Computed values

rVV10 run on monoclinic RhTeBr in #12, two-dimensional (2D) nanosheet, 3 layers thick finished: cleavage energy = 0.44 J/m²
HSE run on suredaite (SnPbS3), (010)-oriented surface, 7.8-Å-thick slab finished: ionization potential = 6.61 eV
HISS run on (001)-oriented orthorhombic vanadium(III) oxyfluoride surface in #62, 10.3-Å-thick slab finished: largest spin moment on one atom = 1.722 μB
LDA run on trigonal Bi3Sn3Cu4Au2 in #156, point defect V_Cu⁰ (site 1 of 4), 36-atom supercell finished: density of states within about 0.4 eV of the Fermi level = 0.422 states/eV per atom
r²SCAN run on elemental phosphorus, two-dimensional (2D) nanosheet finished: lattice constant a = 3.289 Å, lattice constant b = 4.635 Å, height between the outermost atoms = 2.084 Å
LDA run on A15 PtV3, point defect Cu_Pt, 1/8 substitution (remark: doubtful: it includes the strain energy of another functional's geometry) finished: substitution energy = 1.91 eV
HSE run on PtNi3GeSi3 in R3, neutral Si vacancy, 32-atom cell finished: density of states within about 0.4 eV of the Fermi level = 0.247 states/eV per atom
r²SCAN run on triclinic Al2PdAgMg in #2 finished: density of states within about 0.4 eV of the Fermi level = 0.252 states/eV per atom, energy of mixing from MgAg2Al2 and MgPd2Al2 in the C2/m structure = -21.29 meV/atom